Computed values

We ran LAK on r²SCAN geometries on an O atom (bonded to 1 In, 1 Ga and 1 Zn; 3.56 Å from the defect) at an O vacancy (charge 0; the missing O was bonded to 1 Ga and 3 Zn; nearest metals Ga at 1.6 Å, Zn at 1.7 Å, Zn at 2.5 Å, Zn at 2.6 Å and Zn at 3.7 Å) in amorphous InGaZnO$_{4}$ with a low mass density of 5.24 g cm⁻³ (remark: such values missed their lab check; a learned potential made the glass) and found that its oxygen-17 quadrupolar coupling C_Q is 4.42 MHz.